Simulation summary

## interstitial oxygen in the asymmetric Σ75 52.2° grain boundary (3 -4 0)/(2 -11 10) of body-centred cubic molybdenum, rank 1 among 142 sites, lowest MLIP energy first, solute density 0.67 nm⁻²
PBEsol + Landauer transport results
remark: the same calculation in r2SCAN missed its lab check on pure metals' clean boundaries
change in specific resistance relative to the clean grain boundary: 0.013 fΩ m²
resistance-area product: 0.919 fΩ m²
average reflection probability R for electrons incident from the (3 -4 0) grain: 53.1 %
average reflection probability R for electrons incident from the (2 -11 10) grain: 52.4 %
G/A (Landauer): 0.5742 ×10¹⁵ S/m²

## Ag at the Σ27 (115)[1-10] symmetric tilt grain boundary in fcc Cu, substitutional (Cu replaced), solute loading 3.01 atoms per nm²
PBEsol + Landauer transport results
remark: the same calculation in r2SCAN missed its lab check on pure metals' clean boundaries; may depend on the cell's size; may not be converged
change in specific resistance relative to the clean grain boundary: 0.014 fΩ m²
resistance-area product: 0.136 fΩ m²
⟨R⟩, average electron reflection probability: 13.3 %
G/A (Landauer): 0.9816 ×10¹⁵ S/m²

## Sc at the (10-11)[1-210] symmetric tilt grain boundary in hcp Ru, substitutional (Ru replaced), solute loading 2.53 atoms per nm²
r²SCAN + Landauer transport results
remark: this method missed its lab check on pure metals' clean boundaries; may not be converged
change in specific resistance relative to the clean grain boundary: 0.212 fΩ m²
resistance-area product: 0.496 fΩ m²
⟨R⟩, average electron reflection probability: 44.6 %
G/A (Landauer): 0.8997 ×10¹⁵ S/m²